Simulation summary

We ran BEEF-vdW on rev-vdW-DF2 geometries on an ordered monolayer of the phosphonic acid C6H7O3P (R-PO(OH)2 → RPO3H* + ½ H2, R = phenyl) on adsorbate-free RuAl(110) (2-molecule cell, 3.99 molecules/nm²) (remark: this kind of calculation missed its lab check; r2SCAN+rVV10's magnetism here may be an artefact; such changes were mostly too negative) and found that its WF shift vs. uncoated substrate is -1.58 eV.
When an ordered monolayer of the thiol C11H24S (R-SH → RS* + ½ H2, R = undecyl) on adsorbate-free NiAl(110) (1-molecule cell, 4.33 molecules/nm²) is calculated with optB88-vdW on rev-vdW-DF2 geometries (remark: this kind of calculation missed its lab check; such changes were mostly too negative; noisy by about 0.05 eV), the WF shift vs. uncoated substrate is -1.20 eV.
When an ordered monolayer of the carboxylic acid C7H6O2 (R-COOH → RCOO* + ½ H2, R = phenyl) on bare Re(0001) (5.08 molecules per nm², 2 per cell) is calculated with optB88-vdW on rev-vdW-DF2 geometries (remark: this kind of calculation missed its lab check; such changes were mostly too negative; noisy by about 0.05 eV), the WF shift vs. uncoated substrate is -1.89 eV.
When an ordered monolayer of the thiol C11H22S (R-SH → RS* + ½ H2, R = undec-10-enyl) on pristine Au(111) (1-molecule cell, 4.58 molecules/nm²) is calculated with optB88-vdW on rev-vdW-DF2 geometries (remark: this kind of calculation missed its lab check; without the metal adatoms that real thiolates bind; such changes were mostly too negative; noisy by about 0.05 eV; without the herringbone reconstruction), the WF shift vs. uncoated substrate is -1.21 eV.